compound, space group, case, method, remark, result
GeBi2Te4, -, sheet, DFT (r2SCAN), doubtful, EA 4.0 eV
Bi3SbTe6, -, free-standing 2D crystal, PW91, -, EA 4.6 eV
Sr3P4, Cc, "S replacing P (S_P) (8-fold site), 1 out of 16", DFT (PBE), doubtful, calculated widest gap in the density of states around E_F 0.309 eV
Cu3Al, Pmmn, "(100) surface, 8.3 Å film", DFT (r2SCAN), -, calculated band gap 0.0 eV